1. (10-10) wurtzite AlN surface, 8.1 Å film: PET-MAD-S 1.6 (machine-learned potential) E_surf 2.4 J/m^2
2. CsCdI3 (Pm-3m): MACE-MPA-0 (machine-learned potential) highest zone-center phonon frequency of the computed cell 128.2 1/cm
3. (11-20) hexagonal Li1 Pt1 surface (No. 187), 4.1 Å film: GGA-PBEsol vacuum work function 4.1 eV
4. tetragonal C2 F1 Ti3 (No. 115), N(C), 1 in 8: GGA-PBEsol lattice parameter a 2.901 Å, unit-cell edge length c 7.886 Å, ⟨d⟩ from the doped site to its 6 NNs 2.181 Å, relative change in mean atomic volume -1.567 %